First-principles data

- AgIn₃Sb₂Te₂ (P4̄m2): optB88-vdW formation energy -0.16 eV per atom